[r2SCAN with HSE06 band edges] C-type Dy2O3, lithium interstitial (Li(i)), Δμi = 0 for all elements, relative to the elemental phases (remark: a lower state may be missing; the guest's 4f shell is frozen; not checked against measurements): energy of defect formation with the Fermi level at the gap centre = -0.97 eV, stable charge state q at midgap EF = 1 e
[r2SCAN with HSE06 band edges] B-Ta2O5, niobium atom occupying a tantalum lattice site (Nb(Ta)), Δμi = 0 for all elements, relative to the elemental phases (remark: not checked against measurements): energy of defect formation with the Fermi level at the gap centre = 0.72 eV, stable charge state q at midgap EF = 0.00 e
[rev-vdW-DF2 with HSE06 band edges] monoclinic ZrO2 in P21/c, No. 14, hafnium atom occupying a zirconium lattice site (Hf(Zr)), Δμi = 0 for all elements, relative to the elemental phases (remark: not checked against measurements): energy of defect formation with the Fermi level at the gap centre = -0.11 eV, stable charge state q at midgap EF = 0.00 e
[rev-vdW-DF2 with HSE06 band edges] h-BN, zirconium atom occupying a boron lattice site (Zr(B)), Δμi = 0 for all elements, relative to the elemental phases (remark: not converged with the cell's size; not checked against measurements): energy of defect formation with the Fermi level at the gap centre = 3.73 eV, stable charge state q at midgap EF = 1 e